{"formula": "Mn2FeGa", "sg": "Fm-3m", "xc": "DFT-PBEsol", "volume per atom [Å^3/atom]": 12.0}
{"formula": "Ti3Ru2Pt", "sg": "P4/mmm", "xc": "MACE-MPA-0 (machine-learned potential)", "volume per atom [Å^3/atom]": 15.0}